compound  symmetry  theory  mean atomic volume [Å^3/atom]
ordered Cu2Ge0.5Si0.5O4  P3m1, trigonal  DFT-PBEsol  10.5